- bare W(100) surface, one impact of a neutral 25 eV He atom, normal impact, in-plane distance from the aim point 1.45 Å for outermost-layer W and 1.35 Å for W at depth 1.5 Å, sample at 0 K, depths referenced to the topmost host atom, negative outward: r²SCAN molecular dynamics (remark: the total energy wasn't well conserved; one trajectory, not a mean) substrate kinetic energy Ek at 409.5 fs 5.20 eV
- palladium silicide (P6̄2m), chromium diffusing by the vacancy mechanism, substitutional on the Pd site, paired with V_Pd: DFT-r2SCAN Bader charge on Cr in the most stable configuration 0.93 e, magnetic moment of the chromium atom in the minimum-energy configuration 3.71 μ_B, ground-state relaxation volume -4.8 Å3, shortest Cr-Si distance in the lowest-energy state 2.73 Å, shortest Cr-Pd distance in the lowest-energy state 2.80 Å
- In-Zn-O in the amorphous phase (In:Zn at. ratio 1:3), O atom (neighbours Zn at 2.00 Å (which has 3 O), Zn at 2.04 Å (4 O), In at 2.12 Å (5 O), In at 2.17 Å (6 O); 2.07 Å from the defect) at an O vacancy holding one H (charge +1; as H on metal; the missing O was bonded to 3 In and 1 Zn; nearest metals In at 2.0 Å, In at 2.3 Å, Zn at 2.6 Å, In at 2.7 Å and In at 3.6 Å): DFT-r2SCAN (remark: such values missed their lab check; a learned potential made the glass) nuclear quadrupole coupling constant C_Q of ¹⁷O -3.20 MHz, electric-field-gradient (EFG) asymmetry η 0.72
- hydroxylated In₂O₃ (bixbyite) (111), 3.4 bridging OH/nm^2, reaction O-H* + InCl3 → O-InCl2* + HCl (first ligand exchange), surface supercell of 1.78 nm²: transition-state theory on HSE06-D3(BJ)//r²SCAN+rVV10 (remark: r2SCAN+rVV10 missed its lab check on barriers; a barrierless path may exist; a higher saddle may lie on the way; the products lie above the transition state; the saddle may be that of another motion) log k (base 10, s⁻¹) referenced to the adsorbed state, T = 100 °C -8.9, log k (base 10, s⁻¹) referenced to the adsorbed state, T = 200 °C -4.2, log k (base 10, s⁻¹) referenced to the adsorbed state, T = 300 °C -1.1, log k (base 10, s⁻¹) referenced to the adsorbed state, T = 400 °C 1.1